PBEsol gives Cd2Si2AsP3 (space group C2) a hole mass (harmonic mean over directions) of 0.224 m_e, a shear modulus (Hill average) of 38.19 GPa, a Young's modulus (Hill average) of 98.58 GPa, a highest zone-centre vibration of the computed cell of 472.9 cm⁻¹, an energy of mixing from CdSiP2 and CdSiAs2 in the I-42d structure of 3.175 meV/atom and a Poisson's ratio (Hill average) of 0.291.
r²SCAN+rVV10 gives monoclinic Mo$_{4}$Te$_{5}$S$_{3}$ (space group Cm) a hole mass (harmonic mean over directions) of 1.606 m_e and an energy of mixing from MoS2 and MoTe2 in the R3m structure of 27.17 meV/atom.